Relaxed structures from a DFT study of Ru substituting for W at the coincidence interface of tetragonal WSi2(110) with Ta-terminated WC-type TaN(0001)

They can include metastable forms and reference structures, such as a clean host or a free molecule. Learned potentials proposed many of the starting structures, and made any amorphous part.

A periodic cell (N27RuSi48Ta36W23), relaxed in r2SCAN with the first 30 atoms held:
135
Lattice="9.0291 0 0 4.4596 7.8509 0 -0.1231 0.2119 24.719" pbc="T T T"
Si 3.441 1.453 0.026
Si 12.507 6.702 0.018
N 5.983 5.327 20.612
N 1.55 2.692 20.703
N 4.555 2.67 20.68
N 7.56 2.696 20.681
N 3.017 5.288 20.718
N 9.033 5.284 20.68
N 4.517 7.924 20.723
N 7.547 7.917 20.694
N 10.522 7.92 20.73
Ta 7.423 4.5 22.035
Ta 6.108 1.781 22.132
Ta 4.52 4.399 22.071
Ta 9.045 6.99 22.148
Ta 6.052 7.072 22.096
Ta 3.102 1.817 22.225
Ta 9.1 1.89 22.154
Ta 10.508 4.349 22.18
Ta 12.052 7.009 22.234
Si 5.632 5.585 24.294
Si 10.167 2.918 24.442
Si 5.564 3.06 24.399
Si 10.132 5.704 24.447
Si 7.736 6.951 24.427
W 5.571 0.404 24.542
Si 7.836 1.638 24.463
W 3.317 4.338 24.533
W 1.064 0.369 24.561
W 7.966 4.25 24.55
Si 6.861 3.414 2.026
Si 4.588 4.719 2.049
Si 2.325 0.776 2.124
Si 6.851 0.797 2.064
W 4.606 2.116 2.081
W 9.114 2.089 2.082
Si 2.331 3.417 2.061
Si 9.097 4.713 2.056
W 6.833 6.019 2.063
W 11.33 6.025 2.09
Si 4.58 7.337 2.127
Si 9.068 7.334 2.061
W 5.733 0.109 4.341
Si 7.992 1.426 4.331
Si 10.222 2.723 4.333
W 3.456 4.037 4.339
W 7.968 4.033 4.338
Si 5.714 5.342 4.336
Si 7.939 6.639 4.333
W 1.224 0.105 4.357
Si 3.485 1.426 4.355
Si 5.718 2.725 4.358
Si 10.219 5.345 4.362
Si 12.45 6.643 4.36
Si 2.339 0.728 6.633
Si 6.85 0.728 6.594
W 4.595 2.042 6.62
W 9.108 2.041 6.601
Si 2.338 3.357 6.592
Si 6.851 3.355 6.623
Si 4.564 4.652 6.628
Si 9.079 4.652 6.628
W 6.823 5.966 6.594
W 11.336 5.967 6.622
Si 4.563 7.278 6.629
Si 9.082 7.282 6.622
Si 7.968 1.351 8.826
Si 10.247 2.677 8.839
Si 3.464 1.364 8.924
Si 5.721 2.662 8.938
W 3.436 3.965 8.891
W 7.957 3.995 8.864
Si 5.723 5.299 8.863
Si 10.217 5.275 8.923
Si 7.919 6.577 8.852
Si 12.462 6.597 8.939
W 5.694 7.884 8.863
W 10.21 7.907 8.898
Ru 9.099 1.99 10.766
Si 4.599 4.616 10.959
Si 9.036 7.196 10.952
W 4.582 1.981 11.188
W 6.812 5.891 11.174
W 11.341 5.889 11.188
Si 2.267 0.675 11.303
Si 6.906 0.684 11.314
Si 2.26 3.232 11.326
Si 6.932 3.221 11.338
Si 9.062 4.538 11.291
Si 4.552 7.334 11.352
Ta 9.09 1.894 13.453
Ta 4.532 4.502 13.479
Ta 9.076 7.145 13.468
Ta 3.063 1.904 13.58
Ta 6.06 1.905 13.585
Ta 7.561 4.515 13.586
Ta 10.564 4.514 13.577
Ta 6.039 7.129 13.583
Ta 12.044 7.123 13.59
N 0.061 0.131 15.009
N 3.073 0.144 14.992
N 6.082 0.135 15.005
N 4.559 2.746 14.995
N 7.57 2.749 15.003
N 1.547 2.751 15.007
N 3.031 5.371 14.993
N 6.047 5.371 14.988
N 9.064 5.362 14.996
Ta 3.054 1.864 16.422
Ta 6.068 1.865 16.42
Ta 9.076 1.863 16.396
Ta 4.542 4.481 16.396
Ta 7.552 4.478 16.409
Ta 10.563 4.477 16.421
Ta 6.026 7.099 16.413
Ta 9.041 7.099 16.401
Ta 12.052 7.097 16.428
N 4.549 2.717 17.843
N 7.57 2.712 17.84
N 3.027 5.341 17.85
N 6.033 5.338 17.826
N 9.051 5.343 17.84
N 7.533 7.956 17.845
N 1.54 2.713 17.855
N 10.534 7.947 17.852
N 4.51 7.959 17.851
Ta 7.539 4.45 19.246
Ta 3.057 1.827 19.292
Ta 6.066 1.829 19.275
Ta 9.07 1.829 19.286
Ta 10.554 4.449 19.289
Ta 4.528 4.451 19.25
Ta 6.018 7.072 19.261
Ta 9.036 7.06 19.277
Ta 12.042 7.066 19.303

A periodic cell (N27RuSi48Ta36W23), relaxed in r2SCAN with the first 30 atoms held:
135
Lattice="9.0291 0 0 4.4596 7.8509 0 -0.1231 0.2119 24.719" pbc="T T T"
Si 3.441 1.453 0.026
Si 12.507 6.702 0.018
N 5.983 5.327 20.612
N 1.55 2.692 20.703
N 4.555 2.67 20.68
N 7.56 2.696 20.681
N 3.017 5.288 20.718
N 9.033 5.284 20.68
N 4.517 7.924 20.723
N 7.547 7.917 20.694
N 10.522 7.92 20.73
Ta 7.423 4.5 22.035
Ta 6.108 1.781 22.132
Ta 4.52 4.399 22.071
Ta 9.045 6.99 22.148
Ta 6.052 7.072 22.096
Ta 3.102 1.817 22.225
Ta 9.1 1.89 22.154
Ta 10.508 4.349 22.18
Ta 12.052 7.009 22.234
Si 5.632 5.585 24.294
Si 10.167 2.918 24.442
Si 5.564 3.06 24.399
Si 10.132 5.704 24.447
Si 7.736 6.951 24.427
W 5.571 0.404 24.542
Si 7.836 1.638 24.463
W 3.317 4.338 24.533
W 1.064 0.369 24.561
W 7.966 4.25 24.55
Si 6.863 3.47 2.028
Si 4.591 4.774 2.049
Si 2.325 0.834 2.125
Si 6.855 0.853 2.063
W 9.118 2.147 2.089
W 4.608 2.171 2.08
Si 2.333 3.473 2.063
Si 9.099 4.769 2.053
W 6.838 6.076 2.073
W 11.332 6.081 2.096
Si 4.581 7.396 2.126
Si 9.073 7.39 2.068
W 5.74 0.217 4.349
Si 7.998 1.534 4.343
Si 10.225 2.828 4.342
W 3.461 4.142 4.344
W 7.973 4.141 4.348
Si 5.721 5.45 4.339
Si 7.945 6.747 4.334
W 1.23 0.212 4.366
Si 3.49 1.533 4.354
Si 5.724 2.831 4.352
Si 10.224 5.452 4.366
Si 12.454 6.752 4.36
Si 2.34 0.884 6.637
Si 6.864 0.886 6.618
W 4.604 2.195 6.62
W 9.115 2.197 6.625
Si 2.338 3.51 6.606
Si 6.867 3.511 6.623
Si 4.571 4.811 6.607
Si 9.087 4.805 6.63
W 6.834 6.126 6.614
W 11.345 6.127 6.627
Si 4.572 7.442 6.632
Si 9.095 7.438 6.624
Si 5.729 5.503 8.843
W 1.242 0.274 8.908
W 5.756 0.258 8.909
Si 3.479 1.569 8.882
Si 8.004 1.572 8.943
Si 5.725 2.872 8.87
Si 10.245 2.88 8.914
W 3.453 4.182 8.858
W 7.959 4.174 8.902
Si 10.226 5.489 8.916
Si 7.95 6.79 8.89
Si 12.471 6.803 8.919
Si 4.591 4.933 10.939
Ru 4.609 2.269 10.986
W 9.136 2.349 11.139
W 6.812 6.127 11.12
W 11.363 6.102 11.149
Si 9.043 7.581 11.059
Si 2.274 0.818 11.245
Si 2.485 3.488 11.235
Si 6.754 3.51 11.225
Si 6.946 0.847 11.275
Si 9.051 4.928 11.251
Si 4.552 7.496 11.428
Ta 4.493 4.395 13.436
Ta 3.015 1.806 13.516
Ta 6.02 1.8 13.529
Ta 7.608 4.387 13.526
Ta 10.463 4.391 13.493
Ta 9.032 6.946 13.529
Ta 9.051 1.653 13.642
Ta 6.048 7.033 13.597
Ta 11.998 7.03 13.624
N 1.517 2.639 14.99
N 4.528 2.637 14.955
N 7.542 2.634 14.988
N 3.007 5.265 14.961
N 6.019 5.266 14.957
N 9.048 5.252 14.993
N 7.518 7.893 15
N 10.51 7.891 15.009
N 4.495 7.839 15.07
Ta 3.038 1.78 16.404
Ta 6.048 1.78 16.405
Ta 9.057 1.775 16.439
Ta 4.525 4.395 16.372
Ta 7.53 4.393 16.388
Ta 10.551 4.39 16.398
Ta 6.016 7.009 16.425
Ta 9.023 7.019 16.409
Ta 12.028 7.009 16.443
N 4.536 2.66 17.83
N 7.546 2.661 17.84
N 3.015 5.275 17.84
N 6.02 5.272 17.817
N 9.04 5.28 17.831
N 7.521 7.904 17.846
N 1.539 2.661 17.854
N 4.497 7.895 17.866
N 10.522 7.897 17.855
Ta 4.523 4.419 19.244
Ta 7.533 4.419 19.242
Ta 3.052 1.8 19.289
Ta 6.058 1.801 19.273
Ta 9.064 1.8 19.293
Ta 10.548 4.419 19.284
Ta 6.012 7.042 19.263
Ta 9.029 7.03 19.279
Ta 12.035 7.035 19.308

A periodic cell (N27RuSi48Ta36W23), relaxed in r2SCAN with the first 30 atoms held:
135
Lattice="9.0291 0 0 4.4596 7.8509 0 -0.1231 0.2119 24.719" pbc="T T T"
Si 3.441 1.453 0.026
Si 12.507 6.702 0.018
N 5.983 5.327 20.612
N 1.55 2.692 20.703
N 4.555 2.67 20.68
N 7.56 2.696 20.681
N 3.017 5.288 20.718
N 9.033 5.284 20.68
N 4.517 7.924 20.723
N 7.547 7.917 20.694
N 10.522 7.92 20.73
Ta 7.423 4.5 22.035
Ta 6.108 1.781 22.132
Ta 4.52 4.399 22.071
Ta 9.045 6.99 22.148
Ta 6.052 7.072 22.096
Ta 3.102 1.817 22.225
Ta 9.1 1.89 22.154
Ta 10.508 4.349 22.18
Ta 12.052 7.009 22.234
Si 5.632 5.585 24.294
Si 10.167 2.918 24.442
Si 5.564 3.06 24.399
Si 10.132 5.704 24.447
Si 7.736 6.951 24.427
W 5.571 0.404 24.542
Si 7.836 1.638 24.463
W 3.317 4.338 24.533
W 1.064 0.369 24.561
W 7.966 4.25 24.55
Si 6.88 3.457 2.029
Si 4.607 4.761 2.049
Si 2.343 0.821 2.127
Si 6.873 0.841 2.062
W 9.136 2.135 2.089
W 4.625 2.158 2.079
Si 2.351 3.46 2.066
Si 9.117 4.756 2.052
W 6.855 6.062 2.072
W 11.349 6.069 2.097
Si 4.599 7.382 2.126
Si 9.09 7.377 2.067
W 5.773 0.193 4.349
Si 8.033 1.511 4.342
Si 10.26 2.805 4.347
W 3.494 4.118 4.346
W 8.006 4.117 4.346
Si 5.751 5.425 4.338
Si 7.976 6.722 4.331
W 1.262 0.187 4.364
Si 3.523 1.51 4.356
Si 5.756 2.808 4.355
Si 10.259 5.427 4.365
Si 12.489 6.726 4.361
Si 2.387 0.853 6.636
Si 6.916 0.854 6.608
W 4.649 2.163 6.623
W 9.168 2.163 6.622
Si 2.394 3.477 6.627
Si 6.912 3.473 6.628
Si 4.619 4.772 6.615
Si 9.138 4.769 6.622
W 6.876 6.091 6.606
W 11.399 6.088 6.631
Si 4.619 7.408 6.639
Si 9.144 7.406 6.61
Si 8.002 6.741 8.816
W 1.294 0.218 8.905
W 5.817 0.207 8.88
Si 3.537 1.515 8.91
Si 8.07 1.532 8.944
Si 5.784 2.816 8.905
Si 10.304 2.831 8.918
W 3.536 4.137 8.919
W 8.033 4.143 8.878
Si 10.291 5.437 8.91
Si 5.782 5.451 8.852
Si 12.54 6.756 8.931
Si 9.149 7.413 10.935
Ru 6.933 6.092 10.956
W 4.663 2.13 11.134
W 9.207 2.317 11.131
Si 4.722 4.88 11.069
W 11.415 6.077 11.143
Si 6.86 3.461 11.189
Si 9.073 4.894 11.239
Si 2.406 0.712 11.252
Si 6.977 0.833 11.346
Si 2.506 3.485 11.266
Si 4.576 7.512 11.391
Ta 8.995 7.044 13.444
Ta 2.926 1.824 13.519
Ta 4.392 4.399 13.52
Ta 7.548 4.412 13.513
Ta 10.409 4.41 13.496
Ta 8.992 1.657 13.637
Ta 5.981 1.864 13.576
Ta 6.018 6.975 13.556
Ta 11.966 7.04 13.62
N 4.492 2.643 14.982
N 1.464 2.659 14.995
N 7.521 2.671 15.006
N 2.951 5.285 14.988
N 5.977 5.274 14.98
N 9.014 5.29 14.973
N 4.484 7.836 15.05
N 7.472 7.915 14.976
N 10.47 7.906 15.002
Ta 3.007 1.796 16.404
Ta 6.024 1.794 16.416
Ta 9.031 1.788 16.438
Ta 4.494 4.408 16.394
Ta 7.506 4.415 16.389
Ta 10.516 4.408 16.398
Ta 5.991 7.019 16.413
Ta 8.991 7.034 16.39
Ta 12.002 7.024 16.438
N 4.516 2.667 17.839
N 7.531 2.673 17.843
N 2.992 5.289 17.847
N 6.004 5.285 17.821
N 9.018 5.294 17.826
N 7.502 7.91 17.838
N 1.517 2.672 17.853
N 4.481 7.902 17.862
N 10.502 7.903 17.852
Ta 4.512 4.424 19.249
Ta 7.523 4.425 19.242
Ta 3.041 1.803 19.289
Ta 6.049 1.805 19.275
Ta 9.054 1.804 19.293
Ta 10.537 4.425 19.284
Ta 6.002 7.046 19.261
Ta 9.019 7.035 19.273
Ta 12.025 7.04 19.307

A periodic cell (N27RuSi48Ta36W23), relaxed in r2SCAN with the first 30 atoms held:
135
Lattice="9.0291 0 0 4.4596 7.8509 0 -0.1231 0.2119 24.719" pbc="T T T"
Si 3.441 1.453 0.026
Si 12.507 6.702 0.018
N 5.983 5.327 20.612
N 1.55 2.692 20.703
N 4.555 2.67 20.68
N 7.56 2.696 20.681
N 3.017 5.288 20.718
N 9.033 5.284 20.68
N 4.517 7.924 20.723
N 7.547 7.917 20.694
N 10.522 7.92 20.73
Ta 7.423 4.5 22.035
Ta 6.108 1.781 22.132
Ta 4.52 4.399 22.071
Ta 9.045 6.99 22.148
Ta 6.052 7.072 22.096
Ta 3.102 1.817 22.225
Ta 9.1 1.89 22.154
Ta 10.508 4.349 22.18
Ta 12.052 7.009 22.234
Si 5.632 5.585 24.294
Si 10.167 2.918 24.442
Si 5.564 3.06 24.399
Si 10.132 5.704 24.447
Si 7.736 6.951 24.427
W 5.571 0.404 24.542
Si 7.836 1.638 24.463
W 3.317 4.338 24.533
W 1.064 0.369 24.561
W 7.966 4.25 24.55
Si 6.841 3.461 2.027
Si 2.305 0.825 2.125
Si 6.834 0.844 2.065
W 9.096 2.137 2.089
W 4.588 2.162 2.083
Si 2.312 3.463 2.062
Si 4.569 4.764 2.053
Si 9.077 4.76 2.057
W 6.815 6.066 2.071
W 11.311 6.074 2.093
Si 4.56 7.387 2.127
Si 9.051 7.381 2.066
W 5.7 0.2 4.349
Si 7.959 1.518 4.341
Si 10.186 2.811 4.346
W 3.42 4.125 4.343
W 7.932 4.124 4.349
Si 5.678 5.431 4.337
Si 7.902 6.728 4.336
W 1.188 0.194 4.366
Si 3.449 1.517 4.357
Si 5.683 2.815 4.361
Si 10.185 5.434 4.359
Si 12.415 6.734 4.36
Si 2.278 0.86 6.64
Si 6.808 0.866 6.612
W 4.54 2.175 6.624
W 9.059 2.173 6.627
Si 2.283 3.484 6.615
Si 6.803 3.484 6.635
Si 4.514 4.78 6.618
Si 9.025 4.777 6.622
W 6.767 6.098 6.613
W 11.29 6.096 6.624
Si 4.516 7.418 6.636
Si 9.031 7.415 6.609
Si 7.853 6.743 8.84
W 1.138 0.227 8.921
W 5.679 0.224 8.863
Si 3.399 1.53 8.906
Si 7.92 1.538 8.943
Si 5.642 2.832 8.928
Si 10.162 2.845 8.919
W 3.381 4.142 8.897
W 7.902 4.16 8.896
Si 10.143 5.45 8.87
Si 5.633 5.46 8.889
Si 12.391 6.773 8.892
Si 8.924 7.438 10.915
Ru 11.216 6.139 10.981
W 4.519 2.11 11.149
W 9.013 2.335 11.138
Si 4.41 4.955 11.056
W 6.728 6.091 11.13
Si 2.34 3.451 11.214
Si 6.687 3.513 11.248
Si 2.246 0.798 11.32
Si 6.805 0.757 11.252
Si 9.02 4.909 11.251
Si 4.523 7.535 11.414
Ta 9.106 7.055 13.44
Ta 6.148 1.832 13.537
Ta 4.664 4.398 13.501
Ta 7.682 4.412 13.531
Ta 10.525 4.428 13.502
Ta 9.121 1.649 13.632
Ta 3.084 1.882 13.566
Ta 12.033 6.982 13.572
Ta 6.09 7.061 13.596
N 4.586 2.646 14.975
N 1.554 2.679 15.005
N 7.615 2.662 15.002
N 3.066 5.275 14.973
N 6.094 5.293 14.981
N 9.078 5.303 14.979
N 7.572 7.924 14.991
N 10.567 7.916 14.983
N 4.529 7.837 15.055
Ta 3.071 1.799 16.415
Ta 6.091 1.8 16.407
Ta 9.095 1.792 16.437
Ta 4.565 4.412 16.388
Ta 7.574 4.416 16.391
Ta 10.585 4.417 16.398
Ta 6.052 7.03 16.421
Ta 9.063 7.041 16.39
Ta 12.064 7.02 16.427
N 4.565 2.671 17.837
N 7.576 2.674 17.841
N 3.038 5.292 17.842
N 6.05 5.29 17.823
N 9.068 5.297 17.828
N 7.549 7.914 17.844
N 10.548 7.905 17.847
N 1.561 2.677 17.857
N 4.52 7.905 17.862
Ta 4.537 4.425 19.246
Ta 7.548 4.426 19.242
Ta 3.065 1.806 19.291
Ta 6.073 1.806 19.273
Ta 9.077 1.806 19.293
Ta 10.561 4.427 19.284
Ta 6.026 7.048 19.262
Ta 9.044 7.037 19.274
Ta 12.049 7.042 19.304

A periodic cell (N27RuSi48Ta36W23), relaxed in r2SCAN with the first 30 atoms held:
135
Lattice="9.0291 0 0 4.4596 7.8509 0 -0.1231 0.2119 24.719" pbc="T T T"
Si 3.441 1.453 0.026
Si 12.507 6.702 0.018
N 5.983 5.327 20.612
N 1.55 2.692 20.703
N 4.555 2.67 20.68
N 7.56 2.696 20.681
N 3.017 5.288 20.718
N 9.033 5.284 20.68
N 4.517 7.924 20.723
N 7.547 7.917 20.694
N 10.522 7.92 20.73
Ta 7.423 4.5 22.035
Ta 6.108 1.781 22.132
Ta 4.52 4.399 22.071
Ta 9.045 6.99 22.148
Ta 6.052 7.072 22.096
Ta 3.102 1.817 22.225
Ta 9.1 1.89 22.154
Ta 10.508 4.349 22.18
Ta 12.052 7.009 22.234
Si 5.632 5.585 24.294
Si 10.167 2.918 24.442
Si 5.564 3.06 24.399
Si 10.132 5.704 24.447
Si 7.736 6.951 24.427
W 5.571 0.404 24.542
Si 7.836 1.638 24.463
W 3.317 4.338 24.533
W 1.064 0.369 24.561
W 7.966 4.25 24.55
Si 6.863 3.452 2.024
Si 4.589 4.755 2.045
Si 2.325 0.815 2.123
Si 6.854 0.834 2.06
W 9.117 2.127 2.09
W 4.607 2.153 2.084
Si 2.332 3.454 2.059
Si 9.098 4.75 2.05
W 6.836 6.058 2.072
W 11.331 6.063 2.096
Si 4.581 7.377 2.124
Si 9.073 7.372 2.062
W 5.738 0.182 4.35
Si 7.997 1.499 4.337
Si 5.72 2.795 4.35
Si 10.223 2.793 4.339
W 3.458 4.107 4.344
W 7.971 4.107 4.347
Si 5.716 5.414 4.33
Si 7.943 6.712 4.327
W 1.227 0.176 4.368
Si 3.488 1.498 4.351
Si 10.225 5.418 4.356
Si 12.453 6.715 4.357
Si 2.336 0.834 6.633
Si 6.864 0.841 6.607
W 4.606 2.147 6.626
W 9.108 2.158 6.633
Si 2.336 3.46 6.603
Si 6.858 3.456 6.61
Si 4.572 4.751 6.606
Si 9.087 4.756 6.608
W 6.832 6.064 6.613
W 11.341 6.067 6.632
Si 4.569 7.393 6.633
Si 9.093 7.383 6.611
Ru 7.966 4.129 8.791
Si 5.718 5.437 8.841
Si 7.925 6.718 8.838
W 1.224 0.201 8.89
W 5.759 0.184 8.878
Si 3.47 1.491 8.897
Si 7.999 1.511 8.941
Si 5.723 2.786 8.903
Si 10.24 2.803 8.908
W 3.453 4.101 8.876
Si 10.23 5.413 8.903
Si 12.474 6.74 8.917
Si 9.037 7.366 10.935
Si 4.599 4.814 10.958
W 4.591 2.1 11.122
W 9.092 2.326 11.101
W 6.817 6.035 11.089
W 11.36 6.05 11.134
Si 2.424 3.449 11.249
Si 2.314 0.738 11.27
Si 6.902 0.785 11.312
Si 6.743 3.435 11.314
Si 9.067 4.877 11.293
Si 4.555 7.448 11.403
Ta 3.017 1.859 13.539
Ta 7.639 4.414 13.538
Ta 10.47 4.424 13.52
Ta 4.502 4.45 13.463
Ta 9.06 7.07 13.46
Ta 9.061 1.664 13.621
Ta 6.04 1.855 13.578
Ta 11.999 7.045 13.62
Ta 6.067 7.053 13.581
N 1.511 2.676 15.002
N 4.538 2.67 14.97
N 7.564 2.673 15.003
N 3.007 5.299 14.975
N 6.035 5.297 14.963
N 9.054 5.311 14.992
N 7.527 7.935 14.989
N 10.518 7.927 15.011
N 4.508 7.865 15.062
Ta 3.042 1.811 16.411
Ta 6.057 1.81 16.418
Ta 9.065 1.801 16.437
Ta 4.531 4.424 16.382
Ta 7.54 4.425 16.392
Ta 10.552 4.421 16.405
Ta 6.022 7.035 16.419
Ta 9.029 7.048 16.399
Ta 12.036 7.035 16.441
N 4.541 2.68 17.837
N 7.555 2.68 17.843
N 3.018 5.297 17.845
N 6.026 5.295 17.82
N 9.044 5.304 17.831
N 7.526 7.921 17.843
N 1.54 2.681 17.857
N 4.503 7.913 17.864
N 10.526 7.912 17.854
Ta 4.525 4.429 19.246
Ta 7.535 4.43 19.243
Ta 3.054 1.809 19.291
Ta 6.061 1.81 19.276
Ta 9.066 1.809 19.294
Ta 10.55 4.43 19.286
Ta 9.031 7.04 19.277
Ta 12.037 7.045 19.308
Ta 6.015 7.051 19.262

A periodic cell (N27RuSi48Ta36W23), relaxed in r2SCAN with the first 30 atoms held:
135
Lattice="9.0291 0 0 4.4596 7.8509 0 -0.1231 0.2119 24.719" pbc="T T T"
Si 3.441 1.453 0.026
Si 12.507 6.702 0.018
N 5.983 5.327 20.612
N 1.55 2.692 20.703
N 4.555 2.67 20.68
N 7.56 2.696 20.681
N 3.017 5.288 20.718
N 9.033 5.284 20.68
N 4.517 7.924 20.723
N 7.547 7.917 20.694
N 10.522 7.92 20.73
Ta 7.423 4.5 22.035
Ta 6.108 1.781 22.132
Ta 4.52 4.399 22.071
Ta 9.045 6.99 22.148
Ta 6.052 7.072 22.096
Ta 3.102 1.817 22.225
Ta 9.1 1.89 22.154
Ta 10.508 4.349 22.18
Ta 12.052 7.009 22.234
Si 5.632 5.585 24.294
Si 10.167 2.918 24.442
Si 5.564 3.06 24.399
Si 10.132 5.704 24.447
Si 7.736 6.951 24.427
W 5.571 0.404 24.542
Si 7.836 1.638 24.463
W 3.317 4.338 24.533
W 1.064 0.369 24.561
W 7.966 4.25 24.55
Si 6.866 3.448 2.024
Si 4.593 4.753 2.043
Si 2.328 0.811 2.12
Si 6.858 0.831 2.059
W 4.611 2.15 2.081
W 9.121 2.126 2.087
Si 2.336 3.451 2.058
Si 9.103 4.747 2.05
W 6.841 6.053 2.069
W 11.336 6.061 2.095
Si 4.586 7.375 2.121
Si 9.077 7.369 2.06
W 5.747 0.176 4.347
Si 3.499 1.493 4.345
Si 8.005 1.494 4.334
Si 5.73 2.791 4.349
Si 10.231 2.787 4.336
W 3.466 4.101 4.341
W 7.979 4.1 4.347
Si 5.725 5.407 4.328
Si 7.952 6.704 4.324
W 1.235 0.17 4.36
Si 10.231 5.411 4.356
Si 12.46 6.708 4.352
Si 2.352 0.829 6.609
Si 6.877 0.827 6.603
W 4.604 2.133 6.62
W 9.132 2.13 6.628
Si 2.351 3.447 6.598
Si 6.872 3.449 6.623
Si 9.096 4.745 6.619
Si 4.579 4.751 6.603
W 6.834 6.072 6.607
W 11.363 6.068 6.629
Si 4.578 7.381 6.612
Si 9.1 7.383 6.608
Ru 1.249 0.2 8.789
Si 5.732 5.425 8.838
Si 7.943 6.702 8.835
W 5.767 0.181 8.875
Si 3.485 1.49 8.892
Si 8.012 1.498 8.933
Si 5.736 2.786 8.902
Si 10.25 2.808 8.898
W 3.464 4.097 8.87
W 7.978 4.108 8.873
Si 10.236 5.411 8.904
Si 12.484 6.735 8.909
Si 9.033 7.375 10.933
Si 4.602 4.828 10.955
W 4.598 2.091 11.125
W 9.165 2.234 11.094
W 6.799 6.072 11.084
W 11.378 6.051 11.134
Si 2.445 3.439 11.244
Si 6.802 3.449 11.221
Si 9.051 4.847 11.233
Si 2.322 0.736 11.306
Si 6.915 0.774 11.307
Si 4.536 7.442 11.521
Ta 7.617 4.409 13.523
Ta 10.448 4.422 13.501
Ta 4.486 4.455 13.461
Ta 9.05 7.083 13.459
Ta 9.041 1.663 13.636
Ta 2.992 1.865 13.55
Ta 6.031 1.876 13.565
Ta 6.07 7.047 13.606
Ta 11.976 7.039 13.64
N 1.5 2.681 15.006
N 4.532 2.675 14.966
N 7.556 2.676 15.007
N 2.996 5.298 14.978
N 6.026 5.301 14.969
N 9.044 5.311 14.982
N 7.52 7.942 15
N 10.504 7.931 15.015
N 4.498 7.865 15.07
Ta 3.034 1.815 16.414
Ta 6.05 1.814 16.416
Ta 9.056 1.804 16.442
Ta 4.524 4.425 16.383
Ta 7.534 4.428 16.39
Ta 10.543 4.423 16.401
Ta 6.015 7.038 16.428
Ta 12.028 7.037 16.448
Ta 9.022 7.051 16.399
N 4.536 2.682 17.837
N 7.549 2.683 17.844
N 3.013 5.297 17.846
N 6.021 5.295 17.821
N 9.038 5.304 17.83
N 7.523 7.923 17.846
N 1.535 2.683 17.858
N 4.497 7.915 17.869
N 10.52 7.915 17.855
Ta 4.522 4.43 19.247
Ta 7.533 4.43 19.243
Ta 3.051 1.81 19.292
Ta 6.058 1.811 19.276
Ta 9.064 1.81 19.296
Ta 10.547 4.431 19.286
Ta 9.029 7.041 19.277
Ta 12.034 7.046 19.31
Ta 6.012 7.052 19.265

A periodic cell (N27RuSi48Ta36W23), relaxed in r2SCAN with the first 30 atoms held:
135
Lattice="9.0291 0 0 4.4596 7.8509 0 -0.1231 0.2119 24.719" pbc="T T T"
Si 3.441 1.453 0.026
Si 12.507 6.702 0.018
N 5.983 5.327 20.612
N 1.55 2.692 20.703
N 4.555 2.67 20.68
N 7.56 2.696 20.681
N 3.017 5.288 20.718
N 9.033 5.284 20.68
N 4.517 7.924 20.723
N 7.547 7.917 20.694
N 10.522 7.92 20.73
Ta 7.423 4.5 22.035
Ta 6.108 1.781 22.132
Ta 4.52 4.399 22.071
Ta 9.045 6.99 22.148
Ta 6.052 7.072 22.096
Ta 3.102 1.817 22.225
Ta 9.1 1.89 22.154
Ta 10.508 4.349 22.18
Ta 12.052 7.009 22.234
Si 5.632 5.585 24.294
Si 10.167 2.918 24.442
Si 5.564 3.06 24.399
Si 10.132 5.704 24.447
Si 7.736 6.951 24.427
W 5.571 0.404 24.542
Si 7.836 1.638 24.463
W 3.317 4.338 24.533
W 1.064 0.369 24.561
W 7.966 4.25 24.55
Si 6.866 3.453 2.024
Si 4.592 4.756 2.046
Si 2.329 0.816 2.122
Si 6.858 0.836 2.062
W 9.121 2.13 2.092
W 4.611 2.153 2.083
Si 2.338 3.456 2.06
Si 9.103 4.752 2.05
W 6.841 6.058 2.075
W 11.336 6.066 2.097
Si 4.586 7.379 2.123
Si 9.077 7.373 2.064
Si 8.006 1.503 4.339
Si 10.229 2.795 4.339
W 3.466 4.11 4.345
W 7.98 4.109 4.348
Si 5.727 5.418 4.331
Si 7.95 6.714 4.328
W 1.235 0.179 4.366
W 5.746 0.185 4.356
Si 3.496 1.5 4.35
Si 5.731 2.799 4.351
Si 10.23 5.42 4.359
Si 12.461 6.719 4.356
Si 2.346 0.843 6.633
Si 6.875 0.842 6.611
W 4.602 2.164 6.634
W 9.131 2.156 6.629
Si 2.343 3.458 6.593
Si 6.87 3.464 6.623
Si 4.581 4.763 6.594
Si 9.099 4.755 6.62
W 6.831 6.075 6.61
W 11.365 6.064 6.641
Si 4.58 7.393 6.63
Si 9.103 7.394 6.615
Ru 3.484 4.12 8.834
Si 5.744 5.453 8.84
Si 7.945 6.723 8.846
W 1.24 0.211 8.885
W 5.77 0.192 8.882
Si 3.486 1.492 8.895
Si 8.017 1.512 8.947
Si 5.75 2.789 8.893
Si 10.253 2.82 8.915
W 7.981 4.124 8.873
Si 10.229 5.435 8.902
Si 12.482 6.76 8.919
Si 4.584 4.807 10.926
Si 9.041 7.394 10.948
W 4.585 2.136 11.095
W 9.152 2.298 11.123
W 11.379 6.032 11.119
W 6.797 6.053 11.101
Si 6.787 3.462 11.228
Si 2.334 0.752 11.263
Si 6.916 0.787 11.308
Si 2.442 3.444 11.289
Si 9.056 4.865 11.251
Si 4.561 7.449 11.431
Ta 2.991 1.844 13.541
Ta 7.612 4.406 13.531
Ta 10.448 4.421 13.516
Ta 4.484 4.451 13.45
Ta 9.059 7.055 13.468
Ta 9.036 1.66 13.642
Ta 6.032 1.865 13.557
Ta 6.057 7.048 13.588
Ta 11.988 7.036 13.62
N 1.5 2.673 15.001
N 4.527 2.668 14.958
N 7.554 2.671 15.007
N 2.997 5.292 14.975
N 6.024 5.294 14.962
N 9.039 5.307 14.985
N 7.519 7.928 14.992
N 10.508 7.922 15.01
N 4.493 7.857 15.067
Ta 3.034 1.807 16.409
Ta 6.049 1.807 16.412
Ta 9.055 1.798 16.442
Ta 4.522 4.419 16.378
Ta 7.531 4.422 16.391
Ta 10.544 4.417 16.402
Ta 6.014 7.032 16.421
Ta 9.021 7.045 16.399
Ta 12.027 7.031 16.442
N 4.535 2.678 17.834
N 7.547 2.678 17.843
N 3.013 5.293 17.844
N 6.019 5.292 17.819
N 9.037 5.301 17.83
N 7.521 7.919 17.843
N 1.536 2.679 17.856
N 4.496 7.91 17.866
N 10.52 7.911 17.854
Ta 4.522 4.428 19.245
Ta 7.532 4.428 19.243
Ta 3.051 1.808 19.29
Ta 6.058 1.809 19.275
Ta 9.063 1.808 19.295
Ta 10.547 4.428 19.286
Ta 6.012 7.05 19.263
Ta 9.029 7.039 19.277
Ta 12.034 7.044 19.308
